| compound | symmetry | case | observed | method | remark | result |
|---|---|---|---|---|---|---|
| orthorhombic VGeSi | Fdd2, orthorhombic | [100] axis strained uniaxially by +0.75% | - | r2SCAN meta-GGA | - | average DOS within approximately ±0.2 eV of the Fermi level 0.538 states/eV per atom; strain energy 0.707 meV atom⁻¹; σ (uniaxial, tension positive) 2.261 GPa |
| hexagonal K5LiSe3 | P-62m, hexagonal | under 1 GPa pressure | - | DFT (PBE) | - | V/N 33.6 Å^3/atom |
| tetragonal CdZnO2 | P-4m2, tetragonal | [100] axis strained uniaxially by -0.75% | - | DFT (PBEsol) | without LO-TO splitting | highest phonon wavenumber at q = 0 (without LO–TO splitting) 499 cm-1 |
| awaruite (Ni3Fe) | - | - | - | DFT-LDA | - | ΔEf -0.07 eV atom⁻¹ |
| RuNiAl2 | P4/mmm | +2.4% uniaxial strain along [001] | - | PET-OMat-S (machine-learned potential) | - | V/N 13.0 Å^3/atom |
| monoclinic La2CdSnO6 | P2_1/c, monoclinic | shear strain of +3.6% between the [100] and [010] directions | - | DFT (PBEsol) | doubtful | harmonic mean of the directional hole effective masses 1.039 m0 |
| Y2CdSe4 | P-6m2 | at 1.5 GPa | - | DFT (PBEsol) | - | crystallographic density Dx 4.628 g/cm^3; mean distance to the closest neighbouring atom 2.670 angstrom; shortest interatomic distance involving Cd 2.741 angstrom |
| GeSb2Se4 | - | sheet | - | HSE06 hybrid DFT | doubtful | ionization energy 5.00 eV |
| tetragonal AlCu | P4/nmm, tetragonal | - | AlCu (C2/m): formation enthalpy -9.8 kcal/mol, or -0.212 eV/atom (298 K) | PET-OMat-S (machine-learned potential) | doubtful: it relaxed to a cell whose proportions differ from the given one's by over 8% | ΔEf -0.09 eV atom⁻¹ |
| rhombohedral AuBiSSe | R3m, rhombohedral | under 3 GPa pressure | - | PBE0 | - | computed band gap 2.12 eV |
| SnSiO4 | I41md | -2.4% biaxial strain in the (001) plane | - | HSE06@PBE | - | computed band gap 4.62 eV |
| hexagonal Zn3SeTe2 | P6_3mc, hexagonal | - | - | DFT (PBE) | - | harmonic mean of the directional hole effective masses 0.198 m0; arithmetic mean of the Voigt and Reuss shear moduli 23.00 GPa; aggregate Young's modulus Y (VRH) 59.29 GPa; elastic stiffness constant C11 79.24 GPa; elastic stiffness constant C12 33.75 GPa |
| HfZrS4 | - | sheet, +3% biaxial strain in its plane | - | DFT (PBEsol) | doubtful | strain energy 19.00 meV atom⁻¹ |
| orthorhombic BeBrCl | Pbam, orthorhombic | [001] axis strained uniaxially by -2% | - | PBE+D3(BJ) | - | harmonic mean of the directional hole effective masses 2.261 m0; strain energy 1.748 meV atom⁻¹; σ (uniaxial, tension positive) -1.076 GPa |
| orthorhombic Pd2GeAl | C222, orthorhombic | same cell size and shape as Pd2GeSi | - | DFT (PBEsol) | - | average DOS within approximately ±0.2 eV of the Fermi level 0.458 states/eV per atom; ⟨vF⟩ 5.750 10⁵ m/s |
| tetragonal NaTlZn2H6 | P4/mmm, tetragonal | under 5 GPa pressure | - | PET-OMat-S (machine-learned potential) | - | V/N 10.2 Å^3/atom |
| tetragonal MoGeO4 | I-4m2, tetragonal | under 6 GPa pressure | - | AM05 | - | frequency of the lowest Γ-point optical mode (negative values denote imaginary frequencies) 160.6 cm-1 |
| PbFI | - | sheet, -1.5% in-plane biaxial strain | - | SevenNet-l3i5 (machine-learned potential) | without LO-TO splitting | highest phonon wavenumber at q = 0 (without LO–TO splitting) 258 cm-1 |
| tetragonal VO2 | I4_1/amd, tetragonal | - | V2O4 (α, P21/c): formation enthalpy -341.1 kcal/mol (298 K) | DFT (PBE) | - | ΔEf -2.47 eV atom⁻¹ |
| rocksalt LaAs | Fm-3m, cubic | -1.2% (001) biaxial strain | - | CHGNet 0.3.0 (machine-learned potential) | - | frequency of the lowest Γ-point optical mode (negative values denote imaginary frequencies) 46.58 cm-1 |
| Sc3InAlN5 | C2/c | - | - | r2SCAN+rVV10 | doubtful: it includes the strain energy of another functional's geometry | energy difference ΔE with respect to the Imm2 ordered configuration -16.71 meV atom⁻¹ |
| orthorhombic Sc2YGaN4 | Pmmm, orthorhombic | - | - | DFT (PBEsol) | - | crystallographic density Dx 5.450 g/cm^3; mean distance to the closest neighbouring atom 2.202 angstrom; lattice constant a 3.177 angstrom; lattice parameter b 4.637 angstrom; lattice parameter c 6.299 angstrom; mean Y-site bond distance (CN = 6) 2.327 angstrom |
| Pd2Si | Pnma | - | Pd2Si (P-62m): formation enthalpy -240 kJ/mol, or -0.828 eV/atom (298 K) | DFT (PBEsol) | - | ΔEf -0.75 eV atom⁻¹ |
| trigonal Ga2TeSe | P3m1, trigonal | - | - | rev-vdW-DF2 | - | ΔEf -0.42 eV atom⁻¹ |
| rhombohedral InGaNAs | R3m, rhombohedral | - | - | r2SCAN meta-GGA | - | ΔEf -0.21 eV atom⁻¹ |
| Co2Ni2Cu | R-3m | - | - | DFT (PBEsol) | - | lattice constant a 2.453 angstrom; lattice parameter c 30.43 angstrom; crystallographic density Dx 9.388 g/cm^3; mean distance to the closest neighbouring atom 2.433 angstrom |
| AlVSe4 | - | sheet, -0.75% in-plane biaxial strain | - | DFT (PBEsol) | - | mean distance to the closest neighbouring atom 2.472 angstrom; separation of the outermost nuclei along the surface normal 3.072 angstrom; shortest V nearest-neighbour distance 2.466 angstrom; longest center-to-vertex distance in the V coordination polyhedron 2.468 angstrom |
| orthorhombic HgZn4Se4Te | Imm2, orthorhombic | +1.2% (001) biaxial strain | - | Stillinger-Weber (force field) | - | V/N 25.2 Å^3/atom |
| cubic Pb4SeS3 | Pm-3m, cubic | +2.4% (001) biaxial strain | - | PET-OMat-S (machine-learned potential) | without LO-TO splitting | highest phonon wavenumber at q = 0 (without LO–TO splitting) 107 cm-1 |
| trigonal Mg6S3Te2Se | P31m, trigonal | -0.5% (0001) biaxial strain | - | mBJ | - | computed band gap 3.14 eV |
| LiAgCuSe2 | C2/m | - | - | LAK | - | average DOS within approximately ±0.2 eV of the Fermi level 0.253 states/eV per atom |
| tetragonal TaTiC2 | P4/mmm, tetragonal | [100] axis strained uniaxially by +0.8% | - | DFT (PBE) | - | computed band gap 0.00 eV |